DFT results

compound & symmetry & theory & result & experiment \\
\hline
PdBaTe & P6̄m2 & r2SCAN+rVV10 shifted to the HSE06 gap & refractive index at long wavelengths 3.19; electronic permittivity 10.1; refractive index at 589 nm 3.74; birefringence at long wavelengths 0.554; birefringence at 589 nm 0.647; onset of direct absorption at 1 per μm 0.81 eV & - \\
CH₅NTeZn & Pbca & r2SCAN+rVV10 shifted to the HSE06 gap & refractive index at long wavelengths 2.10; electronic permittivity 4.43; refractive index at 589 nm 2.20; birefringence at long wavelengths 0.153; birefringence at 589 nm 0.194; Abbe number 15 & - \\
ReO3-type ScF₃ & - & r2SCAN shifted to the HSE06 gap & refractive index at long wavelengths 1.42; electronic permittivity 2.01; refractive index at 589 nm 1.43; Abbe number 75; onset of direct absorption at 1 per μm 9.31 eV; computed onset above band gap 0.51 eV & refractive index 1.401 (at 589 nm, only one index listed) \\
CsZnPuTe3 & Cmcm & r2SCAN+rVV10 shifted to the HSE06 gap & refractive index at long wavelengths 2.46; electronic permittivity 6.06; refractive index at 589 nm 2.87; birefringence at long wavelengths 0.197; birefringence at 589 nm 0.637; onset of direct absorption at 1 per μm 2.06 eV & - \\
ordered RaSe₀.₅S₀.₅ & R3̄m & r2SCAN+rVV10 shifted to the HSE06 gap & refractive index at long wavelengths 2.12; electronic permittivity 4.51; refractive index at 589 nm 2.23; birefringence at long wavelengths 0.002; birefringence at 589 nm 0.002; Abbe number 14 & - \\
TcCs₂I₅Cl & I4mm & r2SCAN+rVV10 shifted to the HSE06 gap & refractive index at long wavelengths 2.23; electronic permittivity 4.96; refractive index at 589 nm 2.68; birefringence at long wavelengths 0.131; birefringence at 589 nm 0.321; onset of direct absorption at 1 per μm 2.05 eV & - \\
ScAgKBr₆ & C2 & r2SCAN+rVV10 shifted to the HSE06 gap & refractive index at long wavelengths 2.14; electronic permittivity 4.56; refractive index at 589 nm 1.81; birefringence at long wavelengths 0.441; birefringence at 589 nm 0.488; onset of direct absorption at 1 per μm 1.24 eV & - \\
In₂Ba₅Sb₆ & Pbam & r2SCAN+rVV10 shifted to the HSE06 gap & refractive index at long wavelengths 3.40; electronic permittivity 11.6; refractive index at 589 nm 3.80; birefringence at long wavelengths 0.271; birefringence at 589 nm 0.257; onset of direct absorption at 1 per μm 0.94 eV & - \\
UIn₂RbBr₆ & R3 & r2SCAN+U shifted to the HSE06 gap & refractive index at long wavelengths 1.89; electronic permittivity 3.59; refractive index at 589 nm 1.98; birefringence at long wavelengths 0.019; birefringence at 589 nm 0.023; Abbe number 13 & - \\
K3GeF7 & P4/mbm & r2SCAN shifted to the HSE06 gap & refractive index at long wavelengths 1.41; electronic permittivity 1.98; refractive index at 589 nm 1.41; birefringence at long wavelengths 0.004; birefringence at 589 nm 0.004; Abbe number 110 & - \\
FeKRbCl₄ & P2₁ & r2SCAN+U+rVV10 shifted to the HSE06 gap & refractive index at long wavelengths 1.63; electronic permittivity 2.64; refractive index at 589 nm 1.65; birefringence at long wavelengths 0.016; birefringence at 589 nm 0.017; Abbe number 40 & - \\
InSbS3 & Pnma & r2SCAN+rVV10 shifted to the HSE06 gap & refractive index at long wavelengths 2.92; electronic permittivity 8.52; refractive index at 589 nm 3.28; birefringence at long wavelengths 0.183; birefringence at 589 nm 0.247; onset of direct absorption at 1 per μm 2.29 eV & - \\
Cs2LiNpBr6 & Fm-3m & r2SCAN+rVV10 shifted to the HSE06 gap & refractive index at long wavelengths 1.76; electronic permittivity 3.09; refractive index at 589 nm 1.79; Abbe number 37; onset of direct absorption at 1 per μm 4.63 eV; computed onset above band gap 0.94 eV & - \\
Zn₂Ba₂CsF₉ & R3m & r2SCAN shifted to the HSE06 gap & refractive index at long wavelengths 1.56; electronic permittivity 2.44; refractive index at 589 nm 1.57; birefringence at long wavelengths 0.002; birefringence at 589 nm 0.002; Abbe number 91 & - \\
Eu3Sb5O12 & I-43m & r2SCAN shifted to the HSE06 gap & refractive index at long wavelengths 2.17; electronic permittivity 4.70; refractive index at 589 nm 2.54; onset of direct absorption at 1 per μm 2.30 eV; computed onset above band gap 0.02 eV; onset of direct absorption at 10 per μm 2.32 eV & - \\
PdAgKF₆ & P312 & r2SCAN shifted to the HSE06 gap & refractive index at long wavelengths 1.68; electronic permittivity 2.84; refractive index at 589 nm 1.80; birefringence at long wavelengths 0.166; birefringence at 589 nm 0.290; Abbe number 4.4 & - \\
Ga₂RaSiS₆ & P1 & r2SCAN shifted to the HSE06 gap & refractive index at long wavelengths 2.26; electronic permittivity 5.09; refractive index at 589 nm 2.34; birefringence at long wavelengths 0.033; birefringence at 589 nm 0.040; Abbe number 21 & - \\
ScLuRb₂S₄ & P3̄m1 & r2SCAN+rVV10 shifted to the HSE06 gap & refractive index at long wavelengths 2.19; electronic permittivity 4.82; refractive index at 589 nm 2.29; birefringence at long wavelengths 0.095; birefringence at 589 nm 0.121; Abbe number 16 & - \\
CaBiO₄CF & Pcca & r2SCAN shifted to the HSE06 gap+SOC & refractive index at long wavelengths 1.96; electronic permittivity 3.83; refractive index at 589 nm 2.01; birefringence at long wavelengths 0.050; birefringence at 589 nm 0.059; Abbe number 27 & - \\
Li4SrSb2 & R-3m & r2SCAN shifted to the HSE06 gap & refractive index at long wavelengths 2.84; electronic permittivity 8.07; refractive index at 589 nm 3.52; birefringence at long wavelengths 0.073; birefringence at 589 nm 0.282; onset of direct absorption at 1 per μm 2.32 eV & - \\
Ba2FeTeO6 & I4/mmm & r2SCAN+U shifted to the HSE06 gap & refractive index at long wavelengths 2.03; electronic permittivity 4.12; refractive index at 589 nm 2.08; birefringence at long wavelengths 0.015; birefringence at 589 nm 0.017; onset of direct absorption at 1 per μm 3.73 eV & - \\
PbRbAs & P3m1 & r2SCAN+rVV10 shifted to the HSE06 gap & refractive index at long wavelengths 3.30; electronic permittivity 10.9; refractive index at 589 nm 3.45; birefringence at long wavelengths 0.435; birefringence at 589 nm 1.053; onset of direct absorption at 1 per μm 0.86 eV & - \\
K₂Fe(SeO₄)₂·2H₂O & P1̄ & r2SCAN+U shifted to the HSE06 gap & refractive index at long wavelengths 1.66; electronic permittivity 2.75; refractive index at 589 nm 1.68; birefringence at long wavelengths 0.039; birefringence at 589 nm 0.045; Abbe number 42 & - \\
Ba3InRu2O9 & P63/mmc & r2SCAN shifted to the HSE06 gap & refractive index at long wavelengths 2.44; electronic permittivity 5.95; refractive index at 589 nm 2.60; birefringence at long wavelengths 0.336; birefringence at 589 nm 1.203; onset of direct absorption at 1 per μm 1.82 eV & - \\